Simulation summary

When layered perovskite Sr4Ti3O10 (Ruddlesden-Popper type) with Sn occupying 1 of the Ti sites in every 2 formula units (stress-free C2/m structure, axes of the undistorted Ruddlesden-Popper cell, a ≤ b) is calculated with DFT-LDA (remark: not checked against measurements), the a-axis lattice constant is 3.863 angstrom, the lattice constant b is 3.863 angstrom, the cell length c is 28.018 angstrom, the volume per formula unit is 209.09 Å^3 and the average bond angle at anions shared by neighboring octahedra is 172.9 deg. We ran r2SCAN-D4//ωB97X-D3(BJ) on the gas-phase dissociative ionization e⁻ + SeMe(CF3) → SeMe + CF3⁺ + 2 e⁻ (remark: not checked against measurements) and found that its reaction threshold energy from thermochemistry at 0 K is 11.73 eV. We ran HISS on a vacant O site near the amorphous HfO2/monolayer WSe2 interface (in a-HfO2, 3.5 Å from interface 2, site bonded to 4 Hf, EF at the monolayer WSe2 VBM, referenced to molecular O2) (remark: one site in one model; a lower structure may be missing; not checked against measurements) and found that its ΔHf (q = +2) is 1.96 eV. We ran r2SCAN+rVV10//rev-vdW-DF2 on the H-transfer step from adsorbed CHCHO to the Rh(211) surface, CHCHO* → CHCO* + H* (remark: the same calculation in rev-vdW-DF2 missed its lab check; the slab's lower magnetic state isn't used) and found that its barrier height from the adsorbed reactant to the transition state is 0.72 eV. When the reaction HfCp2Cl2 → C10H9Cl2Hf* + H* (by C-H scission; HfCp2Cl2 = dichlorobis(cyclopentadienyl)hafnium) at a full inhibitor layer of (dimethylamino)trimethylsilane (bound by SiMe3(NMe2) → SiC5H14N* + ½ H2; 1.9 per nm²) on clean Ru(0001) (1.57 nm² surface unit cell) is calculated with r2SCAN+rVV10 (remark: not checked against measurements; an unconfirmed saddle; the inhibitors move aside, over an unknown barrier), the transition-state energy relative to the separated reactants is -0.39 eV, the surface reaction barrier starting from the adsorbed state is 0.19 eV and the shift of the transition-state energy by the inhibitor, inhibited less uninhibited surface, each at its best site is 1.72 eV. When thermal ALD of molybdenum films on Mo(110) from Mo(CH2CHCHCH2)3, with CH3CH(CH3)OH as the second reactant (doses: 10 Pa for 2 s then 100 Pa for 10 s, with 5 s purges) is calculated with a mean-field microkinetic model on rev-vdW-DF2 (worse than guessing on published processes) (remark: this model missed its lab check; the precursor already loosens a ligand as it lands; the model has no sink for the precursor's carbon, so any that stays limits growth; no growth of Mo, with solid C favoured; that may be false, as this functional puts deposition too far uphill), the net growth per cycle (GPC) of Mo at 300 °C is 0.00 atoms/nm² and the net growth per cycle (GPC) of Mo at 400 °C is 0.00 atoms/nm². When the short-circuited Pd/PbTiO3/Pd heterostructure (tetragonal P4mm film, all layers (001)-oriented) (16 cation planes thick, ending in TiO2 below and PbO above, fcc Pd strained to fit the film, abrupt single-domain model, polarized toward the top interface, planes counted from the interface that the polarization points away from) is calculated with r2SCAN+rVV10 (remark: not checked against measurements), the Bader charge averaged over the cations in cation plane 7 is 2.29 e, the Bader charge averaged over the cations in cation plane 8 is 1.43 e, the Bader charge averaged over the cations in cation plane 9 is 2.29 e, the Bader charge averaged over the cations in cation plane 10 is 1.43 e, the Bader charge averaged over the cations in cation plane 11 is 2.29 e and the Bader charge averaged over the cations in cation plane 12 is 1.43 e. We ran PBE0-D3(BJ)//ωB97X-D3(BJ) on the gas-phase reaction Ru(EtCp)(dmpd) + C6H5OH → Ru(OC6H5)(dmpd) + EtCpH (second reactant: a molecular model of a phenolic hydroxyl; surface modeled: an oxidised carbon mask, or a resist; EtCpH: 1-ethylcyclopentadiene, dmpd: 2,4-dimethylpentadienyl) (remark: not checked against measurements; the saddle lies below the separated products) and found that its activation enthalpy at 298 K relative to the separated reactants on the singlet surface is 141.0 kJ/mol.